DFT results

* Cu3GaS4 in I-42m, no. 121: r2SCAN wavelength (dip in reflectance) 590 nm, reflectance (dip in reflectance) 2 %
* Sc2PtGe2 in C2/m, no. 12: r2SCAN net spin moment (with spin-orbit coupling) 0.21 μB per formula unit
* Ru2Rh4Pd in R-3m, no. 166: r2SCAN plasma frequency 7.69 eV, rms Fermi velocity 5.58 ×10⁵ m/s, resistivity times mean free path 4.88 ×10⁻¹⁶ Ω m², lowest plasma frequency 6.00 eV, highest plasma frequency 8.41 eV, resistivity times mean free path along best axis 4.05 ×10⁻¹⁶ Ω m²
* Sr2Ca2Bi2S in I4/mmm: HSE06 calculated least direct gap 1.25 eV, calculated band gap with spin-orbit coupling 0.76 eV, calculated least direct gap with spin-orbit coupling 0.77 eV
* Nb2CoPd in P4/mmm, no. 123: r2SCAN energy of formation -0.2 eV per atom
* CsZn2(BO3)Cl2 in R32: r2SCAN mean electron mass 0.50 electron masses
* La3PdAg in P-1: r2SCAN elastic constant (C24) -1.8 GPa, elastic constant (C25) -0.6 GPa, elastic constant (C26) 7.6 GPa, elastic constant (C34) -2.9 GPa, elastic constant (C35) 0.8 GPa, elastic constant (C36) 1.8 GPa
* Ra2CoMoO6 in Fm-3m, no. 225: r2SCAN+U energy of formation -2.4 eV per atom